DFT results

BaRh4Sn6 (I-42m), (001) surface, 14.4 Å film by r2SCAN → ⟨d_NN⟩ 2.673 Å, film thickness (nucleus to nucleus) 13.72 Å, minimum interatomic distance 2.555 Å
Nb8Ir(100) slab (I4/mmm), t_film = 19.4 Å by r2SCAN → ⟨d_NN⟩ 2.773 Å, film thickness (nucleus to nucleus) 17.72 Å, minimum interatomic distance 2.673 Å
Mg8Ga (I4/mmm), (001) surface, 6.6 Å film by r2SCAN → ⟨d_NN⟩ 2.991 Å, film thickness (nucleus to nucleus) 4.377 Å, minimum interatomic distance 2.812 Å
Hf4GeSi(100) slab (I422), t_film = 13.1 Å by r2SCAN → ⟨d_NN⟩ 2.709 Å, film thickness (nucleus to nucleus) 11.57 Å, minimum interatomic distance 2.613 Å
Hf2N2Se(11-20) slab (P63/mmc), t_film = 3.6 Å by HSE06 → ⟨d_NN⟩ 2.152 Å, film thickness (nucleus to nucleus) 2.999 Å, minimum interatomic distance 2.015 Å
Rb2PdN2O4Cl2(100) slab (Cmce), t_film = 7.6 Å by HSE06 → ⟨d_NN⟩ 1.811 Å, film thickness (nucleus to nucleus) 5.254 Å, minimum interatomic distance 1.223 Å
MoAl4(001) slab (I4/m), t_film = 10.5 Å by r2SCAN → ⟨d_NN⟩ 2.643 Å, film thickness (nucleus to nucleus) 8.864 Å, minimum interatomic distance 2.624 Å
FeNiGe(11-20) slab (P63/mmc), t_film = 8.0 Å by r2SCAN (remark: not the ground state) → ⟨d_NN⟩ 2.399 Å, film thickness (nucleus to nucleus) 6.417 Å, minimum interatomic distance 2.305 Å
HgTlCl(100) slab (P4/nmm), t_film = 4.4 Å by r2SCAN (remark: doubtful) → ⟨d_NN⟩ 3.050 Å
TaSn2(11-20) slab (P6222), t_film = 8.9 Å by r2SCAN → ⟨d_NN⟩ 2.825 Å, film thickness (nucleus to nucleus) 8.437 Å, minimum interatomic distance 2.743 Å
TaWN(100) slab (P4/nmm), t_film = 7.7 Å by r2SCAN → ⟨d_NN⟩ 2.112 Å, film thickness (nucleus to nucleus) 6.139 Å, minimum interatomic distance 1.982 Å
ScNb2B4 (Immm), (010) surface, 6.7 Å film by r2SCAN → ⟨d_NN⟩ 2.041 Å, film thickness (nucleus to nucleus) 5.380 Å, minimum interatomic distance 1.791 Å
Hf2WTiO8(100) slab (Imm2), t_film = 10.0 Å by r2SCAN → ⟨d_NN⟩ 1.944 Å, film thickness (nucleus to nucleus) 9.399 Å, minimum interatomic distance 1.759 Å
FeCo3Ge(001) slab (Cmcm), t_film = 4.0 Å by r2SCAN → ⟨d_NN⟩ 2.362 Å, film thickness (nucleus to nucleus) 2.324 Å, minimum interatomic distance 2.312 Å
Ag3Cu, (0001) film, about 9 Å thick, with Au for the outermost Ag by PBEsol → ⟨d_NN⟩ 2.744 Å, thickness t measured between outermost atomic centres 6.856 Å, nearest-neighbor distance between a substituted site and the rest of the film 2.755 Å
TiNiCu2(100) slab (P4/nmm), t_film = 9.2 Å by r2SCAN → ⟨d_NN⟩ 2.418 Å, film thickness (nucleus to nucleus) 7.835 Å, minimum interatomic distance 2.328 Å